Computed values

Hf2Co3Ga (R-3m); optB86b-vdW; density of electronic states g(E) within roughly 0.2 eV on either side of the Fermi level: 0.806 states/eV per atom
hexagonal In<sub>2</sub>CoSn (#194); PBEsol+SOC; density of electronic states g(E) within roughly 0.2 eV on either side of the Fermi level: 0.744 states/eV per atom; largest single-site spin moment (m<sub>max</sub>): 0.638 Bohr magnetons; maximum absolute site-resolved orbital moment m<sub>orb</sub>: 0.047 Bohr magnetons
orthorhombic ordered Sn<sub>0.5</sub>Ge<sub>0.5</sub>Pb<sub>3</sub> (#25), at 0.5 GPa; PBEsol; density of electronic states g(E) within roughly 0.2 eV on either side of the Fermi level: 0.267 states/eV per atom
cubic MoNi<sub>7</sub> (#225); LDA; density of electronic states g(E) within roughly 0.2 eV on either side of the Fermi level: 1.368 states/eV per atom; largest single-site spin moment (m<sub>max</sub>): 0.000 Bohr magnetons